DFT results

TiF4 in P-1 by r2SCAN+rVV10 -> nearest neighbours (Ti–F) 1.74 Å
SrCoB in P4/nmm by r2SCAN+rVV10 -> nearest neighbours (Co–B) 1.97 Å, nearest neighbours (Sr–B) 3.09 Å
KAgPuTeSe2 in P21/m by r2SCAN+rVV10 -> nearest neighbours (Ag–Se) 2.68 Å, nearest neighbours (Ag–Te) 2.81 Å, nearest neighbours (Pu–Se) 2.84 Å, nearest neighbours (K–Se) 3.31 Å
hexagonal Zr₅AlPb₃ in P6₃/mcm by r2SCAN -> nearest neighbours (Zr–Al) 2.78 Å, nearest neighbours (Zr–Zr) 2.97 Å, nearest neighbours (Zr–Pb) 3.02 Å
tetragonal SrSn₃ in P4mm by r2SCAN -> nearest neighbours (Sn–Sn) 3.10 Å, nearest neighbours (Sr–Sn) 3.45 Å
monoclinic Tl₃CeAc₂Se₆ in C2/m by r2SCAN+rVV10 -> nearest neighbours (Ce–Se) 3.00 Å, nearest neighbours (Ac–Se) 3.10 Å, nearest neighbours (Tl–Se) 3.32 Å
monoclinic NaTiF₅ in C2/c by r2SCAN -> nearest neighbours (Ti–F) 1.83 Å, nearest neighbours (Na–F) 2.22 Å
C7H5Br2NO in P212121 by r2SCAN+rVV10 -> nearest neighbours (H–N) 1.02 Å, nearest neighbours (C–H) 1.08 Å, nearest neighbours (C–O) 1.23 Å, nearest neighbours (C–C) 1.39 Å, nearest neighbours (C–Br) 1.89 Å
orthorhombic Rh₃Ga in Imm2 by r2SCAN -> nearest neighbours (Rh–Ga) 2.62 Å, nearest neighbours (Rh–Rh) 2.64 Å
orthorhombic BiMg₂CrO₆ in Cmcm by r2SCAN+U -> nearest neighbours (Cr–O) 1.67 Å, nearest neighbours (Mg–O) 1.97 Å, nearest neighbours (Bi–O) 2.22 Å
orthorhombic BaInSn₄ in Immm by r2SCAN -> nearest neighbours (Sn–Sn) 2.94 Å, nearest neighbours (In–Sn) 3.30 Å, nearest neighbours (Ba–Sn) 3.70 Å
cubic Zr₃Co₆Ge₂ in Im3̄m by r2SCAN -> nearest neighbours (Co–Ge) 2.42 Å, nearest neighbours (Zr–Co) 2.67 Å
Mg8AuZn2 in Immm by r2SCAN -> nearest neighbours (Mg–Zn) 2.80 Å, nearest neighbours (Mg–Au) 2.82 Å, nearest neighbours (Mg–Mg) 2.94 Å
monoclinic CsThBr₅ in C2/c by r2SCAN+rVV10 -> nearest neighbours (Th–Br) 2.77 Å, nearest neighbours (Cs–Br) 3.60 Å
Ti6NiS2 in P-62m by r2SCAN -> nearest neighbours (Ti–Ni) 2.39 Å, nearest neighbours (Ti–S) 2.53 Å
GdHoO2Se in P3m1 by r2SCAN -> nearest neighbours (Ho–O) 2.25 Å, nearest neighbours (Gd–O) 2.30 Å, nearest neighbours (Ho–Se) 2.96 Å
MnNi2Pt3 in Cmmm by r2SCAN -> nearest neighbours (Ni–Pt) 2.62 Å, nearest neighbours (Mn–Pt) 2.66 Å
orthorhombic K₂HgBr₂Cl₂ in Pbam by r2SCAN+rVV10 -> nearest neighbours (Hg–Cl) 2.57 Å, nearest neighbours (Hg–Br) 2.92 Å, nearest neighbours (K–Cl) 3.11 Å
orthorhombic BaTa₈O₁₄ in Pbam by r2SCAN -> nearest neighbours (Ta–O) 1.95 Å, nearest neighbours (Ba–O) 2.79 Å
Ba2PdGe3 in Fmmm by r2SCAN -> nearest neighbours (Ge–Ge) 2.52 Å, nearest neighbours (Pd–Ge) 2.52 Å, nearest neighbours (Ba–Ge) 3.50 Å, nearest neighbours (Ba–Pd) 3.50 Å
trigonal CsSrGaF₆ in P312 by r2SCAN -> nearest neighbours (Ga–F) 1.91 Å, nearest neighbours (Sr–F) 2.41 Å, nearest neighbours (Cs–F) 3.02 Å
monoclinic Cs₂NaTlCl₄ in P2/m by r2SCAN+rVV10 -> nearest neighbours (Na–Cl) 2.92 Å, nearest neighbours (Tl–Cl) 3.15 Å, nearest neighbours (Cs–Cl) 3.33 Å
rhombohedral CoPd₂Au in R3̄m by r2SCAN -> nearest neighbours (Co–Pd) 2.60 Å, nearest neighbours (Au–Au) 2.76 Å
Gd5Bi3 in Pnma by r2SCAN+rVV10 -> nearest neighbours (Gd–Bi) 3.10 Å